DFT results

1. MgCu<sub>6</sub>Zn<sub>5</sub> (Cmmm): DFT (r2SCAN) copper 3d occupation number per atom 9.8, E<sub>F</sub>-referenced center of mass of the occupied Cu 3d partial DOS -3.39 eV, zinc 3d occupation number per atom 10, E<sub>F</sub>-referenced center of mass of the occupied Zn 3d partial DOS -7.69 eV
2. SrBi<sub>4</sub>Fe<sub>4</sub>TiO<sub>15</sub> (Cm): r2SCAN+U nearest-neighbour bond length d(Ti–O) 1.77 Å, nearest-neighbour bond length d(Fe–O) 1.85 Å, nearest-neighbour bond length d(Bi–O) 2.17 Å, nearest-neighbour bond length d(Sr–O) 2.52 Å
3. Co<sub>2</sub>O(CO<sub>3</sub>)<sub>2</sub> (C2): r2SCAN+U nearest-neighbour bond length d(C–O) 1.26 Å, nearest-neighbour bond length d(Co–O) 1.72 Å
4. Ba<sub>4</sub>CaCu<sub>2</sub>Fe<sub>4</sub>F<sub>28</sub> (C2): r2SCAN+U shifted to the HSE06 gap n<sub>∞</sub> 1.69, electronic contribution to the dielectric constant 2.85, RI at 589 nm 1.32, birefringence Δn at long wavelengths 0.062, double refraction for 589 nm light 0.643, threshold energy for direct absorption of 1 per micrometer 2.02 eV